crystal & symmetry & functional & remark & top zone-centre optical mode [1/cm] \\
\hline
BaFeTeO6 & No. 149 & DFT (PBEsol) & doubtful; without LO-TO splitting & 668 \\
Ca-Au-Ga compound CaAuGa & No. 12 & PET-MAD-S 1.6 (machine-learned potential) & without LO-TO splitting & 211 \\
barium molybdenum oxide (Ba3MoO6) & No. 12 & PET-OMat-S (machine-learned potential) & without LO-TO splitting & 710 \\
CoPtNi5 & R3m & DFT (PBEsol) & without LO-TO splitting & 297 \\
LaZrNi2Ge2 & P-3m1 & PET-OMat-S (machine-learned potential) & without LO-TO splitting & 229 \\
AlGeO3 & P-31m & MACE-MPA-0 (machine-learned potential) & without LO-TO splitting & 713 \\
TlNiGaF6 & P312 & DFT (PBEsol) & without LO-TO splitting & 493 \\
CoPdNi5 & R3m & DFT (PBEsol) & without LO-TO splitting & 299 \\
SrAg2GeS4 & No. 31 & SevenNet-l3i5 (machine-learned potential) & without LO-TO splitting & 374 \\
Ca3Pd2Au & Cmmm & PET-OMat-S (machine-learned potential) & without LO-TO splitting & 194 \\
palladium tin selenide (PdSnSe4) & No. 12 & rVV10 & without LO-TO splitting & 224 \\
Ir3Se2Te4 & No. 12 & SevenNet-l3i5 (machine-learned potential) & without LO-TO splitting & 202 \\
Fe-Pt-Ni compound Fe4Pt5Ni4 & No. 87 & DFT (PBEsol) & without LO-TO splitting & 266 \\
BaNiRuGe2 & I-4m2 & SevenNet-l3i5 (machine-learned potential) & doubtful: it relaxed to a cell whose proportions differ from the given one's by over 8%; without LO-TO splitting & 281 \\
Ti-Cr-Mn-Al compound TiCrMnAl & No. 216 & MACE-MPA-0 (machine-learned potential) & without LO-TO splitting & 332 \\
indium telluride (In3Te2) & No. 166 & PET-MAD-S 1.6 (machine-learned potential) & without LO-TO splitting & 101 \\